Ba1 O1 Se1 Sr1 (space group P4/mmm) | HSE06@PBE | calculated direct band gap: 3.248 eV
As1 Ga4 P3 (space group Amm2) | DFT (PBE) | calculated direct band gap: 1.099 eV
Mg1 Pb1 S1 Se1 (space group P3m1) | revPBE+D3(BJ) | calculated direct band gap: 0.490 eV
Ge1 Si1 (space group Imm2) | r2SCAN+rVV10 | calculated direct band gap: 1.302 eV
wurtzite CdS (space group P63mc) | DFT-LDA | calculated direct band gap: 0.946 eV [observed: band gap 2.42 eV (hexagonal)]
Sc2InAlO6 (space group R3) | LAK | calculated direct band gap: 4.750 eV
Ge1 Sb2 Se2 Te2 (space group R3m) | HSE06 hybrid DFT (remark: doubtful: the k-points may have missed a band edge, or a crossing of bands) | calculated direct band gap: 0.400 eV
Mo1 S2 Se6 W3 (space group P3m1) | LAK | calculated direct band gap: 1.100 eV
Mg2C2O3Se3 (space group C2), on the lattice of Mg2C2O3S3 | PBE0@PBE | calculated direct band gap: 4.241 eV
PtPdTeSe3 (space group Pc), +2% biaxial strain in the (001) plane | optB88-vdW (remark: doubtful: it relaxed to a cell whose proportions differ from the given one's by over 8%) | calculated direct band gap: 0.626 eV
titanium dioxide-B | vdW-DF-cx | calculated direct band gap: 2.988 eV [observed: TiO2 (anatase, I41/amd): smallest direct gap 3.5 eV]
Hg1 S1 Te1 Zn1 (space group P3m1), +1.5% (0001) biaxial strain | HSE06 hybrid DFT | calculated direct band gap: 0.602 eV
C1 Ga2 S1 (space group R3m) | DFT (PBE) | calculated direct band gap: 1.139 eV
C6 Si5 Sn1 (space group P3m1), +1.5% strain applied along the [0001] axis | DFT (PBEsol) | calculated direct band gap: 2.262 eV
Cd1 Se2 Te2 Zn3 (space group Pm), P = 1 GPa | HSE06@PBE | calculated direct band gap: 1.480 eV
Cu2 In1 O4 Sc1 (space group P3̄m1) | GW (G₀W₀@PBE) | calculated direct band gap: 2.001 eV
HfGeO4 (space group Cmmm) | WC | calculated direct band gap: 1.432 eV
Al4 S1 Se3 (space group P3m1), +3% (0001) biaxial strain | GW (G₀W₀@PBE) | calculated direct band gap: 2.620 eV
β-germanium nitride (space group P6₃/m), uniaxial strain ∥ [11̄00]: +3.6%, transverse dimensions constant | HSE06@PBE | calculated direct band gap: 3.099 eV
Al1 In1 N2 (space group P3m1) | GLLB-SC | calculated direct band gap: 1.881 eV [observed: Al0.5In0.5N (alloy, wurtzite, P63mc): optical gap 2.56 eV (film, sputtered on sapphire, degenerate n-type 10^20-10^21 cm-3, Burstein-Moss shifted)]
HZO (HfZrO₄) (space group P4/mmm) | PBE0 | calculated direct band gap: 5.771 eV
ilmenite-type lithium tantalate, shear strain of +3.6% between the [112̄0] and [0001] directions | DFT (PBEsol) | calculated direct band gap: 4.423 eV [observed: unstrained LiTaO3 (R3c): smallest direct gap 4.9 eV (298 K)]
Al1 As4 In3 (space group R3m) | r2SCAN+rVV10 | calculated direct band gap: 0.528 eV
HfSSe, sheet, on the lattice of PtSSe | HSE06 hybrid DFT | calculated direct band gap: 2.376 eV